Simulation summary

Q: What does PBEsol give for trigonal ordered In₀.₅Ga₀.₅As₀.₅Sb₀.₅ (space group P3m1, trigonal) (biaxial ε∥ = +1%, (0001) plane)?
A: The calculated band-gap energy is 0.0 eV.